diamond cubic elemental silicon, substitutional Te dopant adjacent to a substitutional Al dopant, charge 0, spin 1/2, about C3v symmetry, nucleus: Si with 4 Si at 2.35 to 2.36 Å, 3.64 Å from the atom with the most spin, mean of 6 alike
functional: r²SCAN on HSE06 geometries
remark: the cell is far too small for this state
spin-up minus spin-down electron count in the atom's Voronoi cell: 0.011 electrons

ordered Hf<sub>0.5</sub>Zr<sub>0.5</sub>O<sub>2</sub> in Pc, O-site C adjacent to O-site C, polar orthorhombic phase, Hf and Zr in alternate (001) planes, charge -1, spin 1/2, on the O site with 2 Hf and 2 Zr at a mean 2.19 Å and the O site with 2 Hf and 2 Zr at a mean 2.19 Å, about C1 symmetry, nucleus: Hf with 6 O at 2.04 to 2.28 Å and 1 C at 2.48 Å, 3.55 Å from the atom with the most spin, mean of 2 alike
functional: DD-PBE0 on HSE06 geometries
remark: this charge is never the stable one
spin-up minus spin-down electron count in the atom's Voronoi cell: 0.066 electrons